{"formula": "the reaction Al(C2H5)2(hfac)* → Al(C2H5)(hfac)* + C2H5* on Al/Cu-terminated θ-CuAl2(101)", "case": "hfac: hexafluoroacetylacetonate", "xc": "harmonic transition-state theory on r2SCAN+rVV10//rev-vdW-DF2", "remark": "the same calculation in rev-vdW-DF2 missed its lab check on barriers; an earlier saddle may be higher; further bonds break past the saddle", "log10 of the forward rate constant in s⁻¹ (200 °C)": 9.9, "log10 of the forward rate constant in s⁻¹ (300 °C)": 10.5, "log10 of the forward rate constant in s⁻¹ (400 °C)": 11.0, "log10 of the backward rate constant in s⁻¹ (300 °C, per site at unit coverages)": 4.6, "log10 of the reaction probability per collision from the gas (300 °C)": 0.0}
{"formula": "reaction Ni(dmap)2* → Ni(dmap)* + dmap* on Ni/Si-terminated NiSi(010) (axes b < a < c)", "case": "dmap: 1-dimethylamino-2-propoxide", "xc": "harmonic transition-state theory on r2SCAN+rVV10//rev-vdW-DF2", "remark": "the same calculation in rev-vdW-DF2 missed its lab check on barriers", "log10 of the forward rate constant in s⁻¹ (200 °C)": 13.0, "log10 of the forward rate constant in s⁻¹ (300 °C)": 13.1, "log10 of the forward rate constant in s⁻¹ (400 °C)": 13.1, "log10 of the backward rate constant in s⁻¹ (300 °C, per site at unit coverages)": -6.9, "log10 of the reaction probability per collision from the gas (300 °C)": 0.0}
{"formula": "AlHF(ads) → AlF(ads) + H(ads) on RuAl(110) with mixed Al/Ru termination", "xc": "harmonic transition-state theory on RPBE//rev-vdW-DF2", "log10 of the forward rate constant in s⁻¹ (200 °C)": 12.0, "log10 of the forward rate constant in s⁻¹ (300 °C)": 12.2, "log10 of the forward rate constant in s⁻¹ (400 °C)": 12.4}
{"formula": "dissociation of adsorbed SiH4 into adsorbed SiH3 and adsorbed H on Si-terminated MnP-type RhSi(011) (axes b < a < c) precovered with 12.6 Si atoms/nm²", "case": "1.58 nm² cell", "xc": "harmonic transition-state theory on r2SCAN+rVV10//rev-vdW-DF2", "remark": "the same calculation in rev-vdW-DF2 missed its lab check on clean surfaces' barriers; the search may have missed a lower arrangement of the layer", "log10 of the forward rate constant in s⁻¹ (200 °C)": 8.3, "log10 of the forward rate constant in s⁻¹ (300 °C)": 8.8, "log10 of the forward rate constant in s⁻¹ (400 °C)": 9.1, "log10 of the backward rate constant in s⁻¹ (300 °C, per site at unit coverages)": 1.3, "log10 of the reaction probability per collision from the gas (300 °C)": -2.9}
{"formula": "the reaction SiCl4* → SiCl3* + Cl* on Si-terminated tetragonal MoSi2(112) precovered with 4.0 N(CH3)2 per nm²", "case": "1.24 nm² cell", "xc": "harmonic transition-state theory on optB88-vdW//rev-vdW-DF2", "remark": "the same calculation in rev-vdW-DF2 missed its lab check on clean surfaces' barriers; the barrier may be too low, as DFT didn't follow the whole path; may be too fast, as any rise to the separated fragments isn't counted", "log10 of the forward rate constant in s⁻¹ (200 °C)": 4.6, "log10 of the forward rate constant in s⁻¹ (300 °C)": 6.1, "log10 of the forward rate constant in s⁻¹ (400 °C)": 7.2, "log10 of the reaction probability per collision from the gas (300 °C, if the layer doesn't block it)": -5.4}
{"formula": "reaction Al(Me-amd)(C2H5)2* → Al(Me-amd)(C2H5)* + C2H5* on Al-terminated Ni2Al3(10-11)", "case": "Me-amd: N,N'-dimethylacetamidinate", "xc": "harmonic transition-state theory on RPBE//rev-vdW-DF2", "remark": "further bonds break past the saddle", "log10 of the forward rate constant in s⁻¹ (200 °C)": 6.6, "log10 of the forward rate constant in s⁻¹ (300 °C)": 7.9, "log10 of the forward rate constant in s⁻¹ (400 °C)": 8.8, "log10 of the backward rate constant in s⁻¹ (300 °C, per site at unit coverages)": -1.7, "log10 of the reaction probability per collision from the gas (300 °C)": -11.2}
{"formula": "CH2CH* → CH2* + CH* on aluminum-terminated D0₂₃-phase ZrAl3(110)", "xc": "harmonic transition-state theory on r2SCAN+rVV10//rev-vdW-DF2", "remark": "the same calculation in rev-vdW-DF2 missed its lab check on barriers", "log10 of the forward rate constant in s⁻¹ (200 °C)": 1.2, "log10 of the forward rate constant in s⁻¹ (300 °C)": 3.2, "log10 of the forward rate constant in s⁻¹ (400 °C)": 4.7, "log10 of the backward rate constant in s⁻¹ (300 °C, per site at unit coverages)": -2.7}
{"formula": "reaction Ti(CH3)2Cp2* → Ti(CH3)Cp2* + CH3* on Si-terminated C54-TiSi2(111) precovered with 17.6 Ti per nm²", "case": "1.82 nm² cell", "xc": "harmonic transition-state theory on rev-vdW-DF2", "remark": "this method missed its lab check on clean surfaces' barriers; the program warned about an electronic state; it may split as it lands; a lower path, on which other bonds change too, may exist; only an estimate, as no saddle converged; may be too fast, as any rise to the separated fragments isn't counted", "log10 of the forward rate constant in s⁻¹ (200 °C)": 9.6, "log10 of the forward rate constant in s⁻¹ (300 °C)": 10.4, "log10 of the forward rate constant in s⁻¹ (400 °C)": 11.0}
{"formula": "the reaction SiBrI3* → SiBrI2* + I* on Si-terminated ZrSi2(021) (axes c < a < b)", "xc": "harmonic transition-state theory on optB88-vdW//rev-vdW-DF2", "remark": "the same calculation in rev-vdW-DF2 missed its lab check on barriers; an adsorbed state has a lower form, perhaps behind a barrier; no saddle, as the path falls straight to the products", "log10 of the forward rate constant in s⁻¹ (200 °C)": 12.6, "log10 of the forward rate constant in s⁻¹ (300 °C)": 12.5, "log10 of the forward rate constant in s⁻¹ (400 °C)": 12.4}
{"formula": "iodine loss from adsorbed CH3CH2I (CH3CH2I* → C2H5* + I*) on the Ir(111) slab carrying 1.9 preadsorbed C5H4Me groups per nm²", "case": "1.61 nm² cell", "xc": "harmonic transition-state theory on rev-vdW-DF2", "remark": "this method missed its lab check on clean surfaces' barriers; further bonds break past the saddle", "log10 of the forward rate constant in s⁻¹ (200 °C)": 9.7, "log10 of the forward rate constant in s⁻¹ (300 °C)": 10.3, "log10 of the forward rate constant in s⁻¹ (400 °C)": 10.7, "log10 of the backward rate constant in s⁻¹ (300 °C, per site at unit coverages)": -0.2}
{"formula": "the reaction CNH* → CN* + H* on Al/Cu-terminated η2-CuAl(001) (axes b < c < a)", "xc": "harmonic transition-state theory on r2SCAN+rVV10//rev-vdW-DF2", "remark": "the same calculation in rev-vdW-DF2 missed its lab check on barriers", "log10 of the forward rate constant in s⁻¹ (200 °C)": 5.4, "log10 of the forward rate constant in s⁻¹ (300 °C)": 7.0, "log10 of the forward rate constant in s⁻¹ (400 °C)": 8.2, "log10 of the backward rate constant in s⁻¹ (300 °C, per site at unit coverages)": -0.3}
{"formula": "migration of the cyclic ligand from Ti(cyclo[CCHCHCHCHCH])* onto the Si/Ti-terminated Ti5Si3(0001) surface, leaving a bare Ti adatom", "xc": "harmonic transition-state theory on optB88-vdW//rev-vdW-DF2", "remark": "the same calculation in rev-vdW-DF2 missed its lab check on barriers; the program warned about an electronic state; no saddle, and the path may rise further", "log10 of the forward rate constant in s⁻¹ (200 °C)": 3.6, "log10 of the forward rate constant in s⁻¹ (300 °C)": 5.4, "log10 of the forward rate constant in s⁻¹ (400 °C)": 6.6, "log10 of the backward rate constant in s⁻¹ (300 °C, per site at unit coverages)": 8.5}
{"formula": "reaction AlH(CH3)2* → Al(CH3)2* + H* on Al-terminated γ-TiAl(110) precovered with 7.3 I per nm²", "case": "1.37 nm² cell", "xc": "harmonic transition-state theory on r2SCAN+rVV10//rev-vdW-DF2", "remark": "the same calculation in rev-vdW-DF2 missed its lab check on clean surfaces' barriers; the surface itself rearranges; the layer rearranges into a lower form than its reference; an adsorbed state may be short-lived; the layer has a lower arrangement that the search missed; counts from the reactant's rearranged layer; the search may have missed a lower arrangement of the layer; may include a further rebuilding of the surface; the barrier may be too low, as DFT didn't follow the whole path; the slab's lower magnetic state isn't used", "log10 of the forward rate constant in s⁻¹ (200 °C)": 9.1, "log10 of the forward rate constant in s⁻¹ (300 °C)": 9.7, "log10 of the forward rate constant in s⁻¹ (400 °C)": 10.1, "log10 of the backward rate constant in s⁻¹ (300 °C, per site at unit coverages)": 0.3}
{"formula": "the reaction SiH3N(CH3)2* → SiH2N(CH3)2* + H* on Ni-terminated δ-Ni2Si(100) (axes b < a < c) precovered with 3.8 N(CH3)2 per nm²", "case": "1.05 nm² cell", "xc": "harmonic transition-state theory on rev-vdW-DF2", "remark": "this method missed its lab check on clean surfaces' barriers; the surface itself rearranges; the layer rearranges into a higher form than its reference, and a lower one may exist; may be too fast, as any rise to the separated fragments isn't counted", "log10 of the forward rate constant in s⁻¹ (200 °C)": 12.2, "log10 of the forward rate constant in s⁻¹ (300 °C)": 12.4, "log10 of the forward rate constant in s⁻¹ (400 °C)": 12.5, "log10 of the reaction probability per collision from the gas (300 °C, if the layer doesn't block it)": 0.0}
{"formula": "reaction C6H6* → cyclo[CCHCHCHCHCH]* + H* on Ru/Si-terminated CsCl-type RuSi(110) precovered with 14.4 Si per nm²", "case": "0.97 nm² cell", "xc": "harmonic transition-state theory on RPBE//rev-vdW-DF2", "remark": "the reactant is unbound in this method, so this means little", "log10 of the forward rate constant in s⁻¹ (200 °C)": -0.3, "log10 of the forward rate constant in s⁻¹ (300 °C)": 1.9, "log10 of the forward rate constant in s⁻¹ (400 °C)": 3.4}
{"formula": "the reaction Ru(cymene)(chd)* + O* → Ru(cyclo[CH2CHCHCHCHCH])(cymene)* + OH* on Ru(10-15) precovered with 5.9 O per nm²", "case": "1.69 nm² cell, chd: 1,3-cyclohexadiene, cymene: p-cymene", "xc": "harmonic transition-state theory on RPBE//rev-vdW-DF2", "remark": "the layer rearranges into a higher form than its reference, and a lower one may exist; an adsorbate's ring lies on the surface, and has nearly left its metal; an adsorbed state may be short-lived; it may split as it lands; the barrier may be far too high, as the path may not begin at the reactant's lowest pose; the search may have missed a lower arrangement of the layer; may be too fast, as any rise to the separated fragments isn't counted", "log10 of the forward rate constant in s⁻¹ (200 °C, per site at unit coverages)": -4.4, "log10 of the forward rate constant in s⁻¹ (300 °C, per site at unit coverages)": -1.4, "log10 of the forward rate constant in s⁻¹ (400 °C, per site at unit coverages)": 0.8}
{"formula": "Hf(HCl)(NH2)Cl* → Hf(NH2)Cl* + HCl* on Hf/N-terminated HfN(100)", "xc": "harmonic transition-state theory on r2SCAN+rVV10//rev-vdW-DF2", "remark": "the same calculation in rev-vdW-DF2 missed its lab check on barriers; freeing the products takes more than this barrier; a reactant or product has no intact minimum; further bonds break past the saddle", "log10 of the forward rate constant in s⁻¹ (200 °C)": 10.3, "log10 of the forward rate constant in s⁻¹ (300 °C)": 10.7, "log10 of the forward rate constant in s⁻¹ (400 °C)": 11.0}
{"formula": "the reaction MoCl4* → MoCl3* + Cl* on Mo(321) precovered with 12.6 NH per nm²", "case": "1.11 nm² cell", "xc": "harmonic transition-state theory on r2SCAN+rVV10//rev-vdW-DF2", "remark": "the same calculation in rev-vdW-DF2 missed its lab check on clean surfaces' barriers; it may split as it lands; may be too fast, as any rise to the separated fragments isn't counted", "log10 of the forward rate constant in s⁻¹ (200 °C)": 0.4, "log10 of the forward rate constant in s⁻¹ (300 °C)": 2.5, "log10 of the forward rate constant in s⁻¹ (400 °C)": 4.0}
{"formula": "Rh(hfac)(CO)2* → Rh(CF3C(O)CC(CF3)O)(CO)2* + H* step on a rhodium(111) surface precovered with 5.7 CO per nm²", "case": "1.57 nm² cell, hfac: hexafluoroacetylacetonate", "xc": "harmonic transition-state theory on RPBE//rev-vdW-DF2", "remark": "the barrier may be too high, as the path starts above the reactants' lowest state; may be too fast, as any rise to the separated fragments isn't counted; the reactant is unbound in this method, so this means little", "log10 of the forward rate constant in s⁻¹ (200 °C)": 3.6, "log10 of the forward rate constant in s⁻¹ (300 °C)": 5.4, "log10 of the forward rate constant in s⁻¹ (400 °C)": 6.6}
{"formula": "elementary step *Al(N(CH3)2)Cl → *Al(N(CH3)2) + *Cl on the Al termination of NiAl(100)", "xc": "harmonic transition-state theory on RPBE//rev-vdW-DF2", "log10 of the forward rate constant in s⁻¹ (200 °C)": 4.2, "log10 of the forward rate constant in s⁻¹ (300 °C)": 5.6, "log10 of the forward rate constant in s⁻¹ (400 °C)": 6.5, "log10 of the backward rate constant in s⁻¹ (300 °C, per site at unit coverages)": 7.0}
{"formula": "SiHCl3* → SiHCl2* + Cl* step on a CoSi(100) slab with Co/Si termination and 3.2 Me-amd per nm² already adsorbed", "case": "1.56 nm² cell, Me-amd: N,N'-dimethylacetamidinate", "xc": "harmonic transition-state theory on optB88-vdW//rev-vdW-DF2", "remark": "the same calculation in rev-vdW-DF2 missed its lab check on clean surfaces' barriers; the layer has a lower arrangement that the search missed; the barrier may be too low, as DFT didn't follow the whole path", "log10 of the forward rate constant in s⁻¹ (200 °C)": 8.1, "log10 of the forward rate constant in s⁻¹ (300 °C)": 9.0, "log10 of the forward rate constant in s⁻¹ (400 °C)": 9.7, "log10 of the reaction probability per collision from the gas (300 °C, if the layer doesn't block it)": -1.0}
{"formula": "AlH(CH3)2* dissociation to Al(CH3)2* and H* on the Al/Co-terminated CoAl(110) surface at a preadsorbed Al coverage of 14.3 nm⁻²", "case": "0.91 nm² cell", "xc": "harmonic transition-state theory on r2SCAN+rVV10//rev-vdW-DF2", "remark": "the same calculation in rev-vdW-DF2 missed its lab check on clean surfaces' barriers; it may split as it lands; the slab's lower magnetic state isn't used", "log10 of the forward rate constant in s⁻¹ (200 °C)": 11.1, "log10 of the forward rate constant in s⁻¹ (300 °C)": 11.6, "log10 of the forward rate constant in s⁻¹ (400 °C)": 11.9}
{"formula": "Ti(HI)(NH)I3* → Ti(NH)I3* + HI* on N/Ti-terminated TiN(100)", "xc": "harmonic transition-state theory on RPBE//rev-vdW-DF2", "log10 of the forward rate constant in s⁻¹ (200 °C)": 13.0, "log10 of the forward rate constant in s⁻¹ (300 °C)": 13.1, "log10 of the forward rate constant in s⁻¹ (400 °C)": 13.1}
{"formula": "CH2CHCHC(a) → CHCHCHC(a) + H(a) on the Pt(111) facet", "xc": "harmonic transition-state theory on r2SCAN+rVV10//rev-vdW-DF2", "remark": "the same calculation in rev-vdW-DF2 missed its lab check on barriers", "log10 of the forward rate constant in s⁻¹ (200 °C)": 4.1, "log10 of the forward rate constant in s⁻¹ (300 °C)": 5.8, "log10 of the forward rate constant in s⁻¹ (400 °C)": 7.0, "log10 of the backward rate constant in s⁻¹ (300 °C, per site at unit coverages)": 6.1}
{"formula": "reaction H2* + Cl* → HCl* + H* on Si-terminated Mo3Si(110) precovered with 8.9 Cl per nm²", "case": "1.35 nm² cell", "xc": "harmonic transition-state theory on r2SCAN+rVV10//rev-vdW-DF2", "remark": "the same calculation in rev-vdW-DF2 missed its lab check on clean surfaces' barriers; the layer rearranges into a higher form than its reference, and a lower one may exist; the barrier may be too low, as DFT didn't follow the whole path", "log10 of the forward rate constant in s⁻¹ (200 °C, per site at unit coverages)": 0.0, "log10 of the forward rate constant in s⁻¹ (300 °C, per site at unit coverages)": 1.6, "log10 of the forward rate constant in s⁻¹ (400 °C, per site at unit coverages)": 2.8, "log10 of the backward rate constant in s⁻¹ (300 °C, per site at unit coverages)": -3.4}
{"formula": "SiH2I2* scission to SiHI2* + H* on Si-terminated PtSi (011) (axis convention b < a < c) precovered by 6.3 I nm⁻²", "case": "1.58 nm² cell", "xc": "harmonic transition-state theory on r2SCAN+rVV10//rev-vdW-DF2", "remark": "the same calculation in rev-vdW-DF2 missed its lab check on clean surfaces' barriers; the surface itself rearranges", "log10 of the forward rate constant in s⁻¹ (200 °C)": -7.9, "log10 of the forward rate constant in s⁻¹ (300 °C)": -4.3, "log10 of the forward rate constant in s⁻¹ (400 °C)": -1.8, "log10 of the backward rate constant in s⁻¹ (300 °C, per site at unit coverages)": 2.4}
{"formula": "reaction Ta(NH2)Cp(CO)3* → Ta(NH2)Cp(CO)2* + CO* on N-terminated ε-TaN(10-11)", "xc": "harmonic transition-state theory on optB88-vdW//rev-vdW-DF2", "remark": "the same calculation in rev-vdW-DF2 missed its lab check on barriers; no saddle was found on the path", "log10 of the forward rate constant in s⁻¹ (200 °C)": 12.8, "log10 of the forward rate constant in s⁻¹ (300 °C)": 13.1, "log10 of the forward rate constant in s⁻¹ (400 °C)": 13.1, "log10 of the backward rate constant in s⁻¹ (300 °C, per site at unit coverages)": -0.4}
{"formula": "SiI2OH(ads) → SiI2(ads) + OH(ads) on Mo5Si3(110) with Si termination", "xc": "harmonic transition-state theory on optB88-vdW//rev-vdW-DF2", "remark": "the same calculation in rev-vdW-DF2 missed its lab check on barriers", "log10 of the forward rate constant in s⁻¹ (200 °C)": 7.2, "log10 of the forward rate constant in s⁻¹ (300 °C)": 8.2, "log10 of the forward rate constant in s⁻¹ (400 °C)": 8.9, "log10 of the backward rate constant in s⁻¹ (300 °C, per site at unit coverages)": 7.2}
{"formula": "TiF4* → TiF3* + F* on Al-terminated Al3Ti(110) with 15.0 F nm⁻² preadsorbed", "case": "1.4 nm² cell", "xc": "harmonic transition-state theory on optB88-vdW//rev-vdW-DF2", "remark": "the same calculation in rev-vdW-DF2 missed its lab check on clean surfaces' barriers; the surface itself rearranges; an adsorbed state may be short-lived; the layer has a lower arrangement that the search missed; the layer rearranges into a higher form than its reference, and a lower one may exist; may include a further rebuilding of the surface; a lower path, on which other bonds change too, may exist; only an estimate, as no saddle converged; may be too fast, as any rise to the separated fragments isn't counted", "log10 of the forward rate constant in s⁻¹ (200 °C)": -13.1, "log10 of the forward rate constant in s⁻¹ (300 °C)": -8.8, "log10 of the forward rate constant in s⁻¹ (400 °C)": -5.7}
{"formula": "the reaction SiH2Cl2* → SiHCl2* + H* on Si-terminated CoSi2(111) precovered with 3.6 CO per nm²", "case": "1.12 nm² cell", "xc": "harmonic transition-state theory on rev-vdW-DF2", "remark": "this method missed its lab check on clean surfaces' barriers", "log10 of the forward rate constant in s⁻¹ (200 °C)": 4.0, "log10 of the forward rate constant in s⁻¹ (300 °C)": 5.4, "log10 of the forward rate constant in s⁻¹ (400 °C)": 6.4, "log10 of the backward rate constant in s⁻¹ (300 °C, per site at unit coverages)": 2.5, "log10 of the reaction probability per collision from the gas (300 °C, if the layer doesn't block it)": -6.7}
{"formula": "reaction AlH2* + CuI* → AlH2I* + Cu* on Cu(111)", "xc": "harmonic transition-state theory on r2SCAN+rVV10//rev-vdW-DF2", "remark": "the same calculation in rev-vdW-DF2 missed its lab check on barriers", "log10 of the forward rate constant in s⁻¹ (200 °C, per site at unit coverages)": 10.9, "log10 of the forward rate constant in s⁻¹ (300 °C, per site at unit coverages)": 11.2, "log10 of the forward rate constant in s⁻¹ (400 °C, per site at unit coverages)": 11.4, "log10 of the backward rate constant in s⁻¹ (300 °C, per site at unit coverages)": 11.9}